Simulation summary

Calculations on the (10-11) surface of AlB2-type ZrB2 in P6/mmm (6.5 Å film) with r2SCAN yield a work function φ of 3.96 eV. When ZrB2 (P6/mmm) is measured, the work function is 3.67 eV (extrapolated to 0 K; increases linearly with temperature, thermionic emission).